The reaction MoCl5 → MoCl4* + Cl* at a full inhibitor layer of acetylacetone (enol) (bound by Hacac + OH* → C5H7O2* + H2O; 2.5 per nm²) on disordered RuO$_{2}$ layer on Ru(0001), with 3.8 OH per nm² (a model of ruthenium's native oxide) (simulation cell cross-section 1.57 nm²) was studied in optB88-vdW//r2SCAN+rVV10 (remark: not checked against measurements; its electronic state is in doubt; one patch of a glass that a learned potential made), where its apparent activation energy relative to the separated reactants equals -1.18 eV, its activation energy from the adsorbed state equals 0.65 eV, its shift of the transition-state energy by the inhibitor, inhibited less uninhibited surface, each at its best site equals 0.81 eV and its adsorbed-product state energy with respect to the isolated reactants equals -2.24 eV. The reaction MoCp2H2 → MoH(C5H5)2* + H* (MoCp2H2 = bis(cyclopentadienyl)dihydridomolybdenum) at a full inhibitor layer of butanethiol (bound by BuSH → C4H9S* + ½ H2; 6.1 per nm²), less one molecule per cell, on bare tungsten(110) (simulation cell cross-section 1.48 nm²) was studied in r2SCAN+rVV10 (remark: not checked against measurements; from a constrained structure, not a true saddle; other bonds change too; the inhibitors move aside, over an unknown barrier; the reference layer relaxed to a lower form; the top may be a constrained point on the way into the layer), where its apparent activation energy relative to the separated reactants equals 1.27 eV and its shift of the transition-state energy by the inhibitor, inhibited less uninhibited surface, each at its best site equals 6.34 eV. Within optB88-vdW//r2SCAN+rVV10, the reaction SiH3(NSi2H6) → SiH3* + NSi2H6* at a full inhibitor layer of aniline (bound by aniline → C6H6N* + ½ H2; 5.4 per nm²) on bare copper(111) (simulation cell cross-section 1.48 nm²) (remark: not checked against measurements; the top may be a constrained point on the way into the layer) is found to have an apparent activation energy relative to the separated reactants of 5.24 eV and a shift of the transition-state energy by the inhibitor, inhibited less uninhibited surface, each at its best site of 4.66 eV. Within rev-vdW-DF2//r2SCAN+rVV10, the reaction O-H* + Ru(EtCp)2 → O-Ru(EtCp)* + EtCpH (Ru(EtCp)2 = bis(ethylcyclopentadienyl)ruthenium) at a full inhibitor layer of aniline (bound by aniline + OH* → C6H6N* + H2O; 3.3 per nm²), less one molecule per cell, on hexagonal-phase La$_{2}$O$_{3}$(0001) hydroxylated to 10.0 OH groups/nm² (simulation cell cross-section 1.20 nm²) (remark: not checked against measurements; the slab has a lower form; the surface has many forms, and lower ones may exist) is found to have an apparent activation energy relative to the separated reactants of 1.96 eV, an activation energy from the adsorbed state of 2.76 eV and a shift of the transition-state energy by the inhibitor, inhibited less uninhibited surface, each at its best site of 0.51 eV. The reaction MoOF3* + H2 → MoHF3(OH)* on AlN(0001), with NH2 on three in four of the top Al atoms and NH3 on the rest, carrying the product of N-H* + MoOF4 → N-MoOF3* + HF (1.00 nm² cell) was studied in r2SCAN+rVV10 (remark: not checked against measurements; the polar slab has an unscreened field; the precursor's own reaction is doubtful; the reference surface relaxed to a lower form), where its apparent activation energy relative to the separated reactants equals 1.70 eV and its adsorbed-product state energy with respect to the isolated reactants equals 0.78 eV. Within r2SCAN+rVV10, the reaction [CH3O]* + Mo(cht)(CO)3 → [CH3O]Mo(cht)(CO)2* + CO (Mo(cht)(CO)3 = tricarbonyl(cycloheptatriene)molybdenum) at a full inhibitor layer of trimethoxy(propyl)silane (bound by Si(nPr)(OMe)3 → SiC5H13O2* + CH3O*; 1.7 per nm²), less one molecule per cell, on bare TiN(100) surface (simulation cell cross-section 1.78 nm²) (remark: not checked against measurements; a spectator ligand has slipped on or left its metal; an unconfirmed saddle) is found to have an apparent activation energy relative to the separated reactants of -0.71 eV and an activation energy from the adsorbed state of 1.30 eV. Within rev-vdW-DF2//r2SCAN+rVV10, the reaction [C7H7N]H* + Hf(NMe2)4 → [C7H7N]Hf(NMe2)3* + HNMe2 (Hf(NMe2)4 = tetrakis(dimethylamido)hafnium) at a full inhibitor layer of p-toluidine (bound by toluidine + OH* → C7H8N* + H2O; 4.2 per nm²), less one molecule per cell, on OH-terminated amorphous HfO$_{2}$ (6.7 OH nm⁻²) (simulation cell cross-section 1.19 nm²) (remark: not checked against measurements; an unconfirmed saddle; one patch of a glass that a learned potential made; other bonds change too) is found to have an apparent activation energy relative to the separated reactants of 1.38 eV and an activation energy from the adsorbed state of 2.12 eV. The reaction Ru(cymene)(C6H7)* + H2 → Ru(C6H7)(H2)* + cymene (with the co-reactant's H-H bond parted) on Cu2O(100) with 5.6 bridging OH per nm² (a model of copper's native oxide), carrying the product of Ru(cymene)(chd) → C16H21Ru* + H* (by C-H scission, and then H2O leaves to the gas, taking the surface's OH with it) (simulation cell cross-section 1.43 nm²) was studied in optB88-vdW//r2SCAN+rVV10 (remark: not checked against measurements; a lower path may exist; from a constrained structure, not a true saddle; the precursor's own reaction is doubtful), where its apparent activation energy relative to the separated reactants equals 1.34 eV. The reaction O-[C3H9Si]* + Si(NCO)4 → O-Si(NCO)3* + [C3H9Si]NCO at a full inhibitor layer of (dimethylamino)trimethylsilane (bound by SiMe3(NMe2) + H* → SiC3H9* + C2H7N; 0.7 per nm²) on methylated amorphous SiO2 (a model of SiOCH), with 2.8 Si-CH3 and 1.4 OH per nm² (1.45 nm² cell) was studied in HSE06-D3(BJ)//r2SCAN+rVV10 (remark: not checked against measurements; one patch of a glass that a learned potential made; the slab may have a lower form), where its apparent activation energy relative to the separated reactants equals 1.74 eV, its activation energy from the adsorbed state equals 2.59 eV, its adsorbed-product state energy with respect to the isolated reactants equals -0.85 eV and its overall energy change of reaction from isolated reactants to isolated products equals -0.43 eV. Within optB88-vdW//r2SCAN+rVV10, the reaction O-H* + Ru(tmm)(CO)3 → O-Ru(CO)3(tmm·H)* (Ru(tmm)(CO)3 = tricarbonyl(trimethylenemethane)ruthenium) at a full inhibitor layer of 3-hexyne (bound by hexyne + H* → C6H11*; 2.8 per nm²) on (0001) surface of wurtzite CoO bearing 5.7 bridging OH groups per square nanometre, representing cobalt native oxide (simulation cell cross-section 1.40 nm²) (remark: not checked against measurements; from a constrained structure, not a true saddle; this method nearly closes the oxide's gap) is found to have an apparent activation energy relative to the separated reactants of 3.09 eV, an activation energy from the adsorbed state of 3.61 eV and a shift of the transition-state energy by the inhibitor, inhibited less uninhibited surface, each at its best site of 2.93 eV. Within rev-vdW-DF2//r2SCAN+rVV10, the reaction Hf(NMe2)4 → C8H23HfN4* + H* (by C-H scission; Hf(NMe2)4 = tetrakis(dimethylamido)hafnium) at a full inhibitor layer of octylphosphonic acid (bound by OctPO3H2 → PC8H18O3* + ½ H2; 5.7 per nm²) on bare ruthenium(0001) (simulation cell cross-section 1.57 nm²) (remark: not checked against measurements; a structure isn't fully relaxed; a surface atom is drawn up, over an unknown barrier; from a constrained structure, not a true saddle) is found to have an apparent activation energy relative to the separated reactants of 9.48 eV, an activation energy from the adsorbed state of 9.99 eV and a shift of the transition-state energy by the inhibitor, inhibited less uninhibited surface, each at its best site of 12.31 eV. Within rev-vdW-DF2//r2SCAN+rVV10, the reaction InCp → C5H4In* + H* (by C-H scission; InCp = (cyclopentadienyl)indium) at a full inhibitor layer of butanethiol (bound by BuSH → C4H9S* + ½ H2; 5.9 per nm²), less one molecule per cell, on bare molybdenum(110) (simulation cell cross-section 1.54 nm²) (remark: not checked against measurements; from a constrained structure, not a true saddle; the top may be a constrained point on the way into the layer) is found to have an apparent activation energy relative to the separated reactants of 0.36 eV and a shift of the transition-state energy by the inhibitor, inhibited less uninhibited surface, each at its best site of 2.35 eV.